When the Vac_Ge⁰ defect (site 3 of 5) in ordered Si0.5Ge2.5N4 [Pm] (supercell size: 28 atoms) is calculated with r²SCAN, the net spin moment of the cell is 4 μB and the largest spin moment on one atom is 0.798 μB.
When a neutral Rb vacancy in rock-salt RbH [Fm-3m] (32-atom cell) is calculated with DFT-LDA (remark: doubtful: the moment doesn't fit the electron count, so bands are partly filled on this k-mesh), the net spin moment of the cell is 0.657 μB and the largest spin moment on one atom is 0.047 μB.
When the Ga_Si defect (site 3 of 3) in BaSi2 [Pnma] (1/16 substitution) is calculated with PBE+D4 (remark: doubtful), the net spin moment of the cell is 0.220 μB and the largest spin moment on one atom is 0.077 μB.
When Fe substituting for Ga (site 2 of 4) in InGa4AlN6 [P3m1] (25% Fe) is calculated with GGA-PBEsol (remark: doubtful: the moment doesn't fit the electron count, so bands are partly filled on this k-mesh), the net spin moment of the cell is 3.511 μB and the largest spin moment on one atom is 3.002 μB.